DFT results

## InNa2RhSe4 [P2/m, monoclinic]
HSE06 results
energy of mixing ΔE_mix (reference states: NaRhSe2 and NaInSe2, both in space group R-3m): 20.15 meV atom⁻¹

## Ti2W3, (0001) film, about 9 Å thick ({111} on the underlying cubic axes)
r2SCAN results
average DOS within approximately ±0.2 eV of the Fermi level: 1.224 states/eV per atom